Computed values

amorphous 1:2:1 indium-gallium-zinc oxide, O atom (bonded to 3 Ga; 3.81 Å from the defect) at an O vacancy holding two H (charge 0; as two H on metals; the missing O was bonded to 1 In, 2 Ga and 1 Zn; nearest metals Zn at 1.9 Å, Ga at 2.0 Å, In at 2.2 Å, Ga at 3.0 Å and Ga at 3.2 Å); r²SCAN (remark: not checked against measurements; a learned potential made the glass; includes a lasting rearrangement of the glass; with the core hole its sign may differ); initial-state O 1s binding-energy shift (relative to its element's mean in the defect-free film) 0.23 eV; initial-state O 1s binding-energy shift (relative to the same atom without the defect) 0.04 eV
monoclinic zirconium dioxide, Gaᵢ migration, path: the lowest for long-range travel along one line, charge +1; r²SCAN (remark: a rival form or path lies close; it may have changed its form; not checked against measurements); migration barrier at -2% biaxial strain in the (001) plane 2.361 eV
gas-phase reaction Hf(NEt2)4 + H2S → Hf(NEt2)3(SH) + HNEt2; r²SCAN-D4//PBE0-D3(BJ) (remark: not checked against measurements; the barrier from the reactants' complex may be much higher); activation enthalpy at 298 K (one step, from separated reactants) -10.7 kJ/mol
gas-phase reaction WOBr4 + SiH4 → W(O)HBr3 + SiH3Br; ωB97M-V//PBE0-D3(BJ) (remark: not checked against measurements); activation enthalpy at 298 K (one step, from separated reactants) 70.8 kJ/mol; Gibbs energy of activation at 298 K and 1 bar (one step, from separated reactants) 113 kJ/mol; Gibbs energy of activation at 500 K and 1 bar (one step, from separated reactants) 144 kJ/mol; Gibbs energy of activation at 700 K and 1 bar (one step, from separated reactants) 174 kJ/mol
Ru(0001) slab with an ordered (2×2) overlayer of O adatoms in threefold hcp positions (¼ monolayer), N atom (bonded to H, C and N; donating an H bond to O) of intact adsorbed 1,2,4-triazole, surface coverage 0.99 nm⁻²; PBEsol ΔSCF on r²SCAN+rVV10 geometries (remark: not checked against measurements); core-level N 1s binding-energy shift (relative to N bonded to H, C and N in gaseous triazole, after adding the adsorbate-free surface's work function) -1.60 eV
the reaction C2H5* → CH3* + CH2* on Si-terminated TaSi2(10-12); harmonic transition-state theory on rev-vdW-DF2 (remark: this method missed its lab check on barriers; the surface itself rearranges); log10 of the backward rate constant in s⁻¹ (300 °C, per site at unit coverages) -3.7
pristine Ru(0001) compared to a-Al₂O₃ with a surface OH density of 7.2 per nm², initial uptake of tricarbonyl(trimethylenemethane)ruthenium after the inhibitor bis(dimethylamino)dimethylsilane (100 Pa; a full layer wherever it stays), p_precursor = 10 Pa; transition-state theory on r²SCAN+rVV10 (no better than guessing on published processes) (remark: this method missed its lab check on sticking probabilities; first steps on ideal surfaces, not a film's selectivity; one patch of a glass that a learned potential made; the limits are for a further step that takes 1 s or no time; the slab has a lower form; this approach missed its lab check on selectivity; uptake on Ru(0001) may be too high); lower limit of log10 of the uptake rate on Ru(0001) over that on Al2O3 (150 °C) 8.4; upper limit of log10 of the uptake rate on Ru(0001) over that on Al2O3 (150 °C) 15.9
fluorinated α-Al₂O₃(0001) (15.3 bridging F/nm²) after adsorption of 2.9 HF/nm², reaction HF(g) → HF(surface, split or whole), 1.37 nm² surface cell; RPBE//r²SCAN+rVV10 (remark: not checked against measurements; a rebuilt layer, which a real surface needn't reach); mean reaction energy (from zero up to this coverage) -0.35 eV; mean reaction energy (from 1.5 per nm² up to this coverage) -0.32 eV
silanol-terminated α-quartz SiO₂(0001) slab (geminal SiOH: 9.7 nm⁻²), C atom (in C12H31N4W; bonded to 3 H and N; C-N 1.47 Å; one of 2 alike) of reacted W(NtBu)2(NMe2)2 (turned into C12H31N4W (with H from the slab, on O)), surface coverage 0.70 nm⁻²; PBEsol ΔSCF on r²SCAN+rVV10 geometries (remark: its lab check passed, but had no case like this; other products may be lower); core-level C 1s binding energy (from the vacuum level of the adsorbate-free surface, calibrated to one measured line) 291.08 eV
TS1 structure for attack of H₃PO₄ on Si(OH)₃-NHCH₃ (a molecular model of SiCN) leading to Si–N cleavage in water, 3 further explicit waters, etchant at 1 mol/L, associative path; at this point: Si-O forms; B3LYP-D4/C-PCM; Si-N distance (bond to the leaving group) 1.841 Å; magnitude of the imaginary frequency 54 cm-1; Si-O distance (forming bond) 2.824 Å; angle between the forming bond and the bond to the leaving group 168 degrees
hydrogenated amorphous silicon nitride (SiN:H) with 20% H (modelled as Si44N62H26), reaction Si-H + H2 → Si-H + H2 of one molecule with one Si-H bond, at one 1.48 Å bond picked as typical, with the attacked Si bonded to 1 H and 3 N, and the leaving H to 1 Si; transition-state theory on r²SCAN+rVV10 (remark: not checked against measurements; the glass is a bond-switching model; other bonds change too; may be several orders of magnitude too high; no tunnelling or back reaction); log10 of the rate constant in s⁻¹ (once the molecule is beside the bond, 25 °C) -31.2; log10 of the rate per bond in s⁻¹ (in equilibrium with the gas at 1 bar, 25 °C) -36.9
zeta-Fe2N-type tungsten semicarbide; rev-vdW-DF2 (remark: not checked against measurements); formation energy -0.07 eV per atom [measured: W2C (hexagonal): formation enthalpy = -26.4 kJ/mol (298 K)]